Computed values

r2SCAN gives a Zn atom (bonded to 4 O; 2.46 Å from the defect) at interstitial H (charge -1; as a hydroxyl; nearest metals Zn at 2.2 Å, Zn at 2.4 Å, Zn at 2.5 Å, Zn at 2.6 Å and Zn at 2.7 Å) in amorphous Ga-Zn-O with Ga:Zn = 1:2 (remark: not checked against measurements; a learned potential made the glass; metals trap two of the electrons, and in HSE06 such forms are almost never as stable as charge +1; includes a lasting rearrangement of the glass; without the cell's charged background, about 0.2 eV higher per unit of positive charge; with the core hole its sign may differ) an initial-state Zn 1s core-level binding energy shift relative to the Zn average in the defect-free film of -0.15 eV and a defect-induced initial-state shift in the Zn 1s binding energy of the same atom of -0.13 eV. r2SCAN predicts that a Zn atom (neighbours O at 1.92, 1.94 and 2.01 Å; H at 1.70 Å; nearest metal Zn at 2.70 Å; 1.7 Å from the defect) at an O vacancy holding one H (charge +1; as H on metal; the missing O was bonded to 2 In and 2 Zn; nearest metals Zn at 1.9 Å, Zn at 2.2 Å, In at 2.4 Å, In at 2.4 Å and Zn at 3.1 Å) in amorphous In-Zn-O with In:Zn = 1:3 (remark: not checked against measurements; a learned potential made the glass; without the cell's charged background, about 0.2 eV higher per unit of positive charge; with the core hole its sign may differ) has an initial-state Zn 1s core-level binding energy shift relative to the Zn average in the defect-free film of 0.95 eV and a defect-induced initial-state shift in the Zn 1s binding energy of the same atom of 0.88 eV. r2SCAN gives a Zn atom (bonded to 4 O; to 5 O without the defect; 2.30 Å from the defect) at an O vacancy holding one H (charge +1; as H on metal; the missing O was bonded to 1 Ga and 2 Zn; nearest metals Zn at 2.0 Å, Ga at 2.1 Å, Zn at 2.3 Å, Ga at 2.9 Å and Ga at 3.2 Å) in amorphous Ga-Zn oxide (Ga:Zn = 1:1) (remark: not checked against measurements; a learned potential made the glass; without the cell's charged background, about 0.2 eV higher per unit of positive charge; with the core hole its sign may differ) an initial-state Zn 1s core-level binding energy shift relative to the Zn average in the defect-free film of 0.68 eV and a defect-induced initial-state shift in the Zn 1s binding energy of the same atom of 0.65 eV. r2SCAN gives a Zn atom (bonded to 4 O; 3.16 Å from the defect) at an O vacancy holding one H (charge +1; as H on metal; the missing O was bonded to 3 In; nearest metals In at 2.1 Å, In at 2.2 Å, In at 2.5 Å, Zn at 3.1 Å and Zn at 3.1 Å) in amorphous In-Zn-O with In:Zn = 2:1 (remark: not checked against measurements; a learned potential made the glass; without the cell's charged background, about 0.2 eV higher per unit of positive charge; with the core hole its sign may differ) an initial-state Zn 1s core-level binding energy shift relative to the Zn average in the defect-free film of 0.52 eV and a defect-induced initial-state shift in the Zn 1s binding energy of the same atom of 0.17 eV. r2SCAN predicts that a Zn atom (bonded to 4 O and 1 H; to 4 O without the defect; 1.80 Å from the defect) at an O vacancy with one H 2.5 Å away (charge -1; as H on metal; the missing O was bonded to 1 Ga and 2 Zn; the metals nearest to the vacant site are Zn at 1.3 Å, Ga at 1.7 Å, Ga at 2.8 Å, Zn at 2.9 Å and Zn at 3.4 Å) in amorphous indium gallium zinc oxide with an atomic ratio of In:Ga:Zn = 1:3:6 (remark: not checked against measurements; a learned potential made the glass; metals trap two of the electrons, and in HSE06 such forms are almost never as stable as charge +1; without the cell's charged background, about 0.2 eV higher per unit of positive charge; with the core hole its sign may differ) has an initial-state Zn 1s core-level binding energy shift relative to the Zn average in the defect-free film of 0.00 eV and a defect-induced initial-state shift in the Zn 1s binding energy of the same atom of -0.22 eV. r2SCAN gives a Zn atom (neighbours O at 1.96, 1.96, 1.96 and 2.03 Å; nearest metal In at 3.07 Å; 2.4 Å from the defect) at interstitial H (charge +1; as a hydroxyl; nearest metals Zn at 2.4 Å, In at 2.6 Å, In at 2.7 Å, In at 2.8 Å and Zn at 2.8 Å) in amorphous In-Zn-O with In:Zn = 5:1 (remark: not checked against measurements; a learned potential made the glass; without the cell's charged background, about 0.2 eV higher per unit of positive charge; with the core hole its sign may differ) an initial-state Zn 1s core-level binding energy shift relative to the Zn average in the defect-free film of 0.25 eV and a defect-induced initial-state shift in the Zn 1s binding energy of the same atom of 0.33 eV. r2SCAN predicts that a Zn atom (bonded to 4 O; 3.78 Å from the defect) at an O vacancy (charge +2; the missing O was bonded to 1 Ga and 2 Zn; nearest metals Ga at 2.4 Å, Zn at 2.7 Å, Zn at 2.7 Å, Zn at 2.7 Å and Zn at 2.8 Å) in amorphous Ga-Zn oxide (Ga:Zn = 1:5) (remark: not checked against measurements; a learned potential made the glass; without the cell's charged background, about 0.2 eV higher per unit of positive charge; with the core hole its sign may differ) has an initial-state Zn 1s core-level binding energy shift relative to the Zn average in the defect-free film of -0.20 eV and a defect-induced initial-state shift in the Zn 1s binding energy of the same atom of -0.23 eV. r2SCAN gives a Zn atom (bonded to 4 O; 2.35 Å from the defect) at interstitial H (charge +1; as a hydroxyl; nearest metals Zn at 2.4 Å, Ga at 2.4 Å, In at 2.6 Å, In at 2.6 Å and In at 2.7 Å) in amorphous In-Ga-Zn oxide (In:Ga:Zn = 1:2:1) (remark: not checked against measurements; a learned potential made the glass; without the cell's charged background, about 0.2 eV higher per unit of positive charge; with the core hole its sign may differ) an initial-state Zn 1s core-level binding energy shift relative to the Zn average in the defect-free film of 0.12 eV and a defect-induced initial-state shift in the Zn 1s binding energy of the same atom of 0.28 eV. r2SCAN predicts that a Zn atom (bonded to 4 O; 3.81 Å from the defect) at an O vacancy (charge 0; the missing O was bonded to 2 In, 1 Ga and 1 Zn; nearest metals In at 2.3 Å, In at 2.4 Å, Zn at 2.5 Å, Ga at 3.0 Å and Zn at 3.2 Å) in amorphous In-Ga-Zn oxide (In:Ga:Zn = 2:1:3) (remark: not checked against measurements; a learned potential made the glass; with the core hole its sign may differ) has an initial-state Zn 1s core-level binding energy shift relative to the Zn average in the defect-free film of -0.61 eV and a defect-induced initial-state shift in the Zn 1s binding energy of the same atom of -0.30 eV. r2SCAN gives a Zn atom (bonded to 4 O; 2.77 Å from the defect) at an O vacancy holding one H (charge -1; as H on metal; the missing O was bonded to 4 Zn; nearest metals Zn at 1.6 Å, Zn at 1.6 Å, Zn at 1.8 Å, Zn at 2.1 Å and Zn at 3.3 Å) in amorphous In-Zn-O with In:Zn = 1:2 (remark: not checked against measurements; a learned potential made the glass; it may ionize in a larger cell; metals trap two of the electrons, and in HSE06 such forms are almost never as stable as charge +1; without the cell's charged background, about 0.2 eV higher per unit of positive charge; with the core hole its sign may differ) an initial-state Zn 1s core-level binding energy shift relative to the Zn average in the defect-free film of -0.22 eV and a defect-induced initial-state shift in the Zn 1s binding energy of the same atom of -0.01 eV.